Calculated properties

Task: estimate the r²SCAN result for an H atom (of a hydroxyl; nearest O at 0.982 and 2.33 Å; its O has Ga at 1.93 Å (which has 4 O), Ga at 2.05 Å (5 O), In at 2.57 Å (5 O)) at interstitial H (charge +1; as a hydroxyl; nearest metals Ga at 2.3 Å, Ga at 2.5 Å, In at 3.2 Å, Ga at 3.4 Å and In at 3.5 Å) in non-crystalline InGaZnO₄ formed by cooling at 270 kelvin per picosecond (remark: such values missed their lab check, which had only other elements; a learned potential made the glass; includes a lasting rearrangement of the glass).
Answer: quadrupole coupling C_Q of ²H 0.251 MHz and field-gradient asymmetry η 0.07